First-principles data

Task: estimate the LDA result for LiLuSi2O6 [R-3, rhombohedral].
Answer: m_e* 0.62 m_e